Computed values

Crystal & Space group & Functional & Total magnetic moment per atom [μB/atom] \\
\hline
Mn$_2$Be$_6$SnAs$_6$ & P$\bar{3}$1m & r2SCAN & 0.00 \\